{"formula": "Cu2O(111) (clean surface)", "case": "Si atom (in H2ISi; bonded to 2 H and I, and to O of the surface) of reacted SiH2I2 (split into H2ISi (on Cu and O) and I (on Cu)), θ = 0.81 nm⁻²", "xc": "r2SCAN ΔSCF on r2SCAN+rVV10 geometries", "remark": "not checked against measurements; another termination may be more stable; the surface is metastable, as it has a lower form; includes a rearrangement of the slab; other products may be lower", "initial-state part of the Si 2p3/2 shift (relative to Si bonded to 2 H and 2 I in gaseous SiH2I2) [eV]": 0.52}
{"formula": "HfO2 on In3GaZn2O8 (both amorphous)", "case": "Ga atom (bonded to 4 O at 1.80 to 1.93 Å; 3.7 Å from the defect's centre; 0.9 Å into the amorphous HfO2 from the interface) at N on O's site with added H (charge +6; 1.2 Å into the amorphous In3GaZn2O8 from the interface) in a stack", "xc": "HSE06 ΔSCF", "remark": "atoms' shifts narrowly missed their lab check; one small model of the interface; includes a wider rearrangement of the stack; atoms move off their sites; includes this model's interface dipole", "core-level Ga 2p binding-energy shift (relative to the mean line inside the amorphous In3GaZn2O8 without the defect) [eV]": 1.10}
{"formula": "α-Al2O3", "sg": "R-3c", "case": "interstitial Ta, net spin 1 μB at charge 0 and 2 μB at charge -1, in a metastable form at charge 0", "xc": "HISS + one-dimensional multiphonon theory with HSE06 coupling", "remark": "one charge is never the lowest (negative U); the spin is unsure; one vibration describes it poorly; from an extrapolated curve; such values missed their lab check badly, and real capture can be far faster", "direct multiphonon capture cross-section at 300 K (electron capture at charge 0) [cm²]": 9.6e-19}
{"formula": "zirconium disilicide", "sg": "Cmcm", "case": "randomly placed interstitial N atoms, 5.9 defects per 100 lattice sites", "xc": "DFT-PBEsol", "remark": "the interstitials may not be on their most stable site", "density [g/cm³]": 4.92, "volume change from the perfect crystal with as many sites (uncertain by 0.5 points or more) [%]": 3.4}